Simulation summary

MgCdSSe (space group P3m1, no. 156), at 4 GPa; DFT (r2SCAN); computed band gap 2.1 eV
CoCu₅ (space group P4/mmm, no. 123); r²SCAN+rVV10; volume 11 Å³ per atom
LaPtP (space group I4₁md, no. 109); r²SCAN+SOC; density of states within about 0.2 eV of the Fermi level 0.406 states/eV per atom
strontium hafnate (SrHfO₃) (space group Cmcm, no. 63); DFT (r2SCAN); lattice constant a 8.130 Å; lattice constant b 8.225 Å; lattice constant c 8.183 Å; density 7.626 g/cm³; mean distance to the nearest neighbour 2.183 Å; shortest distance from Hf to its first shell of neighbours 2.077 Å [experimental value: SrHfO3 (orthorhombic perovskite, Pnma): density = 7.6 g/cm³]
MgGePAs (space group I2₁2₁2₁, no. 24); DFT (PBEsol); transverse speed of sound in a polycrystal 2.748 km/s; elastic Debye temperature 320.7 K
Cs3K2AuSb2 (space group R-3m), +2.4% biaxial strain in the (0001) plane; DFT (r2SCAN); volume 43 Å³ per atom
SrScAgTe₃ (space group Cmcm, no. 63); DFT (r2SCAN); volume 29 Å³ per atom
methane (CH₄) (space group I4̄3m, no. 217), at 1.5 GPa; r²SCAN+D3(BJ); lowest optical phonon at the zone centre (negative if imaginary) 255.1 cm⁻¹
ordered Mg₀.₂₅Zn₀.₇₅O (space group P4̄m2, no. 115); DFT-LDA; volume 11 Å³ per atom
Pt₇Te (space group Fm3̄m, no. 225); optB88-vdW; volume 17 Å³ per atom
strontium dicarbide-II (space group C2/c, no. 15); hybrid DFT (HSE06); computed band gap 3.5 eV
MgZrCo (space group Cmcm); optB88-vdW; formation energy -0.3 eV per atom
strontium molybdate (SrMoO₄) (space group R3̄m, no. 166); DFT (r2SCAN); density 5.666 g/cm³; mean distance to the nearest neighbour 2.050 Å; lattice constant a 3.730 Å; lattice constant c 18.07 Å; mean distance from the Mo site to its 2 nearest neighbours 1.844 Å [experimental value: SrMoO4 (I41/a): density = 4.662 g/cm³ (298 K)]
CuGa3As2Te2 (space group P-4m2), +0.5% biaxial strain in the (110) plane; DFT (r2SCAN); volume 25 Å³ per atom
Be₂Zn₃CdTe₆ (space group P1, no. 1); DFT (r2SCAN); longitudinal speed of sound in a polycrystal 3.958 km/s; transverse speed of sound in a polycrystal 2.207 km/s; elastic Debye temperature 242.7 K
Zr2WN3 (space group P-3m1); DFT (r2SCAN); density of states within about 0.2 eV of the Fermi level 0.445 states/eV per atom; Drude plasma energy (mean over directions) 7.167 eV; Drude plasma energy (in the basal plane) 7.244 eV; Drude plasma energy (along c) 7.011 eV; resistivity times mean free path, ρλ (mean over directions) 7.157 10⁻¹⁶ Ω m²; resistivity times mean free path, ρλ (in the basal plane) 6.621 10⁻¹⁶ Ω m²
CaInO₆I (space group P312, no. 149); PET-MAD-S 1.6 (machine-learned potential); lowest optical phonon at the zone centre (negative if imaginary) 98.22 cm⁻¹
BaTaNbF6 (space group P312); DFT-LDA; mean electron effective mass 0.31 electron masses
Bi₄O₇ (space group P1̄, no. 2); DFT (r2SCAN) (remark: without LO-TO splitting); highest zone-center phonon frequency 650 cm⁻¹
CuZn₂Si (space group Pmm2, no. 25); DFT (r2SCAN) (remark: doubtful); resistivity times mean free path, ρλ (mean over directions) 8.410 10⁻¹⁶ Ω m²
Ti4AlN2S (space group P-6m2), on the lattice of Ti4AlC2S; rSCAN; computed band gap 0.0 eV
manganese monoxide (MnO) (space group Cmc2₁, no. 36), -3% biaxial strain in the (001) plane; DFT (PBEsol) (remark: doubtful: it relaxed to a cell whose proportions differ from the given one's by over 8%); net magnetic moment 0.0 μB per atom
RbCsSe (space group P4/nmm); AM05; mean electron effective mass 0.30 electron masses
K5AuSb2 (space group R-3m); DFT (PBEsol); formation energy -0.5 eV per atom
Ti₃W₅ (space group Im3̄m, no. 229); DFT (r2SCAN); electron-phonon coupling constant λ 0.906; electrons' mean free path at 300 K 3.254 nm
K₃GeSe₃ (space group C2/m, no. 12), -3.6% biaxial strain in the (010) plane; DFT (r2SCAN) (remark: without LO-TO splitting); highest zone-center phonon frequency 307 cm⁻¹
FeSi-type ruthenium monosilicide, +1% uniaxial strain along [110], other dimensions held; PET-MAD-S 1.6 (machine-learned potential); lowest optical phonon at the zone centre (negative if imaginary) 137.4 cm⁻¹
Ba₂YO₃F (space group P4/nmm, no. 129); DFT (r2SCAN); volume 19 Å³ per atom
chalcopyrite cadmium germanium phosphide (space group I4̄2d, no. 122), -1.5% uniaxial strain along [001]; hybrid DFT (HSE06) (remark: without LO-TO splitting); highest zone-center phonon frequency 397 cm⁻¹
Cs₂OsO₂F₄ (space group C2/m, no. 12), +2.4% uniaxial strain along [001]; DFT (r2SCAN); volume 19 Å³ per atom
KTaF6 (space group Fm-3m); PBEsol+D3(BJ)-ATM; computed smallest direct gap 6.646 eV
aluminium vanadate (AlVO₄) (space group P2/c, no. 13); rev-vdW-DF2+U; mean electron effective mass 2.25 electron masses